Simulation summary

r2SCAN with HSE06's opening run on amorphous SiO2/largely crystalline HfO2 with an oxide layer of Rb (remark: a learned potential made the glass) finished: calculated slab gap = 3.858 eV